## gaseous Fe(nacnac)2, nacnac: N,N'-dimethyl-2,4-pentanediiminato
r2SCAN-D4//PBE0-D3(BJ) results
remark: a ground state's spin is unsure
relative energy of the triplet spin state with respect to the quintet: 17.4 kJ/mol
energy of the broken-symmetry singlet relative to the quintet: 33.4 kJ/mol

## gaseous Fe(dmamp)2, dmamp: 1-dimethylamino-2-methyl-2-propoxo
r2SCAN-D4//PBE0-D3(BJ) results
remark: a ground state's spin is unsure
relative energy of the triplet spin state with respect to the quintet: 5.2 kJ/mol
energy of the broken-symmetry singlet relative to the quintet: 41.1 kJ/mol

## gaseous Fe(guan)2, guan: N,N'-diisopropyl-2-dimethylamidoguanidinato
ωB97M(2)//PBE0-D3(BJ) results
relative energy of the triplet spin state with respect to the quintet: -0.6 kJ/mol

## gaseous Fe(mmp)2, mmp: 1-methoxy-2-methyl-2-propoxo
ωB97M-V//PBE0-D3(BJ) results
relative energy of the triplet spin state with respect to the quintet: 36.5 kJ/mol

## gaseous Co(dmamp)3, dmamp: 1-dimethylamino-2-methyl-2-propoxo
ωB97M-V//PBE0-D3(BJ) results
remark: a ground state's spin is unsure
relative energy of the triplet spin state with respect to the quintet: 7.5 kJ/mol
energy of the broken-symmetry singlet relative to the quintet: 57.3 kJ/mol

## gaseous Fe(dmp)2, dmp: 3-dimethylaminopropyl
ωB97M(2)//PBE0-D3(BJ) results
remark: a ground state's spin is unsure
relative energy of the triplet spin state with respect to the quintet: -20.5 kJ/mol

## gaseous RuF4
PBE0-D3(BJ) results
relative energy of the triplet spin state with respect to the quintet: 62.2 kJ/mol
energy of the singlet relative to the quintet: 74.9 kJ/mol

## gaseous Fe(dmap)2, dmap: 1-dimethylamino-2-propoxo
ωB97M(2)//PBE0-D3(BJ) results
remark: a ground state's spin is unsure
relative energy of the triplet spin state with respect to the quintet: -18.0 kJ/mol
energy of the broken-symmetry singlet relative to the quintet: 26.9 kJ/mol

## gaseous Fe(thd)2, thd: 2,2,6,6-tetramethyl-3,5-heptanedionato
PBE0-D3(BJ) results
relative energy of the triplet spin state with respect to the quintet: 73.4 kJ/mol